Computed values

F-modified Al(111) (29.0 F nm⁻² added to the bare surface), recoil ejection of Al from the surface, kick along the outward normal to the Al atom, which has 6 Al-F and 3 Al-Al bonds to the surface and lies 0.98 Å below the highest atom, 0.83 nm² cell at 0 K, one trajectory after a recoil of 22.91 eV | r2SCAN molecular dynamics | kinetic energy of the Al along the normal (at 4.28 fs) 20.45 eV | kinetic energy of the Al along the normal (at 8.94 fs) 17.08 eV | kinetic energy of the Al along the normal (at 13.04 fs) 16.67 eV | kinetic energy of the Al along the normal (at 18.05 fs) 15.34 eV | kinetic energy of the Al along the normal (at 22.48 fs) 12.89 eV | kinetic energy of the Al along the normal (at 28.44 fs) 9.80 eV